Relaxed structures from a DFT study of the ligand transfer F* + AlCl(CH3)2 → Cl* + AlF(CH3)2, which hands Cl to the added Hf atom (originally bonded to 6 F) on HfF4(100) with one added HfF4 unit

They can include metastable forms and reference structures, such as a clean host or a free molecule. Learned potentials proposed many of the starting structures, and made any amorphous part.

A slab (AlC2ClF132H6Hf33), relaxed in r2SCAN+rVV10 with the first 54 atoms held:
175
Lattice="12.5099 0 0 -3.1301 12.1119 0 0 0 32.5" pbc="T T F"
F 6.862 3.337 6
F -0.847 4.198 6.009
F -0.958 9.393 6
F 3.844 10.254 6.009
F 12.185 1.041 6.611
F 3.534 3.062 6.595
F 4.365 7.097 6.611
F 8.224 9.118 6.595
F 9.27 5.714 6.898
F 1.45 11.769 6.898
F 7.005 0.626 7.086
F -0.815 6.682 7.086
F 9.272 3.13 7.294
F 1.452 9.186 7.294
Hf 7.364 2.529 7.61
Hf 10.753 4.718 7.566
Hf -0.456 8.585 7.61
Hf 2.933 10.774 7.566
F 1.586 2.205 8.095
F 6.276 8.261 8.095
F 4.196 5.037 8.199
F 8.885 11.093 8.199
F 5.468 2.561 8.308
F 10.158 8.617 8.308
F 11.482 2.902 8.389
F 3.661 8.958 8.389
Hf -0.117 1.059 8.47
Hf 3.429 3.119 8.461
Hf 4.573 7.115 8.47
Hf 8.118 9.175 8.461
F 7.421 4.031 8.985
F -0.319 5.206 9.028
F -0.399 10.087 8.985
F 4.371 11.262 9.028
F 1.973 4.347 9.243
F 6.662 10.404 9.243
F 10.512 0.708 9.254
F 3.602 1.217 9.28
F 8.157 1.512 9.276
F 6.129 6.044 9.302
F 2.691 6.764 9.254
F 8.292 7.274 9.28
F 0.337 7.568 9.277
F -1.691 12.1 9.302
F 9.638 5.04 9.384
F 1.818 11.096 9.384
F 0.243 1.979 10.409
F 4.248 3.604 10.396
Hf 7.881 5.522 10.368
Hf 1.084 5.927 10.354
F 4.932 8.034 10.41
F 8.938 9.661 10.396
Hf 0.06 11.578 10.368
Hf 5.774 11.983 10.354
F 7.174 0.331 11.423
F 6.29 4.591 11.42
F 2.771 5.388 11.431
F -0.665 6.389 11.402
F 0.85 9.917 11.384
F 5.283 10.255 11.448
F -1.523 10.654 11.413
F 7.445 11.443 11.421
F 4.659 0.392 11.503
F 2.285 0.932 11.511
F 9.455 1.52 11.515
F 8.682 3.915 11.462
F 0.609 4.202 11.472
F 9.352 6.429 11.521
F 6.976 6.971 11.52
F 1.627 7.55 11.534
F -0.022 0.391 12.292
Hf 0.913 2.269 12.337
Hf 4.389 4.419 12.318
F 4.697 6.431 12.334
Hf 5.608 8.325 12.332
F 7.473 9.129 12.346
Hf 9.069 10.482 12.298
F 2.796 3.075 12.391
F 5.198 2.571 12.733
F 3.615 8.59 12.734
F 9.858 8.627 12.735
F 11.437 2.584 12.769
F 2.587 10.796 12.919
Hf 5.973 0.7 13.124
F 7.564 2.046 13.135
Hf 9.423 2.865 13.13
Hf 10.654 6.777 13.133
F -0.264 8.154 13.135
Hf 1.619 8.951 13.075
F 10.336 4.761 13.152
F -0.119 5.77 13.807
F 0.331 10.365 13.823
F 5.657 4.763 13.949
F 5.593 9.679 13.926
F -2.148 10.837 13.889
F 4.077 0.551 13.987
F 9.725 0.935 14
F 1.562 1.162 13.991
F 0.97 3.574 14
F 8.037 4.214 13.951
F 3.153 4.92 14.021
F 8.684 6.602 13.992
F 6.28 7.279 14.038
F 7.874 10.926 13.967
F 4.437 11.819 14.029
F 1.912 7.144 14.103
F 2.46 9.457 15.001
Hf -0.663 11.705 15.039
F 6.118 1.428 15.094
F 10.04 3.145 15.067
Hf 1.399 5.308 15.064
Hf 7.154 5.688 15.087
F -1.735 7.377 15.062
Hf 6.157 11.297 15.101
F -0.955 9.758 15.798
F -0.263 4.376 16.049
F 2.84 1.309 16.139
F 6.991 9.681 16.065
F 8.412 0.74 16.239
F 6.714 3.868 16.181
F 8.839 5.152 16.178
F 5.394 6.044 16.168
F 0.414 6.709 16.162
F 4.528 10.434 16.199
F 1.046 11.299 16.191
F -2.245 11.882 16.339
F 2.175 3.863 16.393
F 2.799 6.277 16.375
F 7.555 7.225 16.438
F 7.613 12.06 16.371
Hf 2.589 10.187 16.926
Hf 6.963 1.98 16.987
Hf 10.443 4.098 16.982
F 1.113 8.809 16.973
F 11.329 2.207 17.078
Hf -0.904 8.064 17.076
F 4.933 2.337 17.181
F 10.761 6.108 17.275
F 9.63 8.492 17.267
F 6.253 0.006 17.373
F 8.755 2.933 17.369
F 3.611 8.501 17.572
Hf 3.021 2.61 17.806
Hf 4.183 6.524 17.827
Hf 12.095 0.456 17.893
F 1.079 1.926 17.917
F 4.103 4.514 17.947
Hf 7.577 8.728 17.916
F -0.804 9.935 18.226
F 8.541 10.555 18.154
F 5.953 7.23 18.382
F 6.094 9.77 18.532
F 3.469 0.757 18.596
F 1.67 10.478 18.733
F 10.693 4.031 18.838
F -0.304 7.508 18.774
F 6.862 2.066 18.864
F -2.042 11.871 19.163
F 10.985 0.814 19.356
F 3.313 6.544 19.484
F 8.252 8.01 19.518
F 2.642 3.167 19.56
Hf -0.158 11.14 19.745
H 5.147 2.56 20.6
F 1.483 11.644 20.921
F 2.492 0.545 21.1
Cl -0.797 9.525 21.269
C 4.86 2.493 21.652
H 4.216 3.349 21.871
Al 4.006 0.812 22.094
H 5.777 2.623 22.233
H 0.169 11.176 23.823
C 3.756 0.055 23.854
H 1.572 12.075 24.394
H 3.109 0.689 24.469
